Computed values

Crystal  Space group  Theory  Result
MnCrTiO6  P4_2nm  r2SCAN+U shifted to the HSE06 gap  refractive index in the long-wavelength limit 2.79; electronic dielectric constant 7.77; refractive index at 589 nm 3.26; static electronic birefringence 0.050; birefringence value (Δn) at λ = 589 nm 0.701; photon energy at which the direct absorption coefficient reaches 1 μm⁻¹ 1.81 eV
V6MnGa5  Cmmm  r2SCAN meta-GGA  mean V Bader volume 12.1 Å3; mean Mn Bader volume 14.2 Å3; mean Ga Bader volume 16.6 Å3